We ran DFT (LDA) on a 2D form of SbAsO4 and found that its ionization energy is 6.99 eV.
When ordered InAs0.25P0.75 (P-43m) is calculated with DFT (LDA) (remark: doubtful: it includes the strain energy of another functional's geometry), the energy of mixing from InP and InAs in the F-43m structure is 4.317 meV/atom.
We ran DFT-r2SCAN on the (1 0 0) WMo5 surface (C2/m) (11.5 Å thick layer) and found that its surface energy is 3.18 J/m2.
When the (1 0 0) PtPdSi2 surface (Pmn21) (3.6 Å thick layer) is calculated with DFT-r2SCAN (remark: doubtful: it includes the strain energy of another functional's geometry), the surface energy is 1.26 J/m2.